DFT results

LDA run on HfMoO5 in Pm, no. 6 (remark: doubtful) finished: mean electron mass = 0.77 electron masses
PBE+D3 run on SnSi5C6 in P3m1, +2.25% biaxial strain in the (0001) plane, other dimensions held finished: mean electron mass = 0.38 electron masses
optB88-vdW run on HfSiC2 in R3m, no. 160 (remark: doubtful) finished: mean electron mass = 0.63 electron masses
rev-vdW-DF2 run on ordered MgI0.5Br1.5, 2D sheet finished: mean electron mass = 0.32 electron masses
LDA run on AgAlO2 in R-3m, no. 166 finished: mean electron mass = 0.32 electron masses
GGA-PBEsol run on ordered In0.5Ga0.25Al0.25P in I-4, no. 82, -2% (100) biaxial strain finished: mean electron mass = 0.29 electron masses
GGA-PBE run on ordered Ba0.5Sr0.5Hf0.5Ti0.5O3 in Pmmm, no. 47, +1.5% strain applied along the [001] axis (remark: doubtful: the result may have an error that comes from the set-up or the analysis) finished: mean electron mass = 0.68 electron masses
r²SCAN run on HgBr in I4/mmm, no. 139 finished: mean electron mass = 0.35 electron masses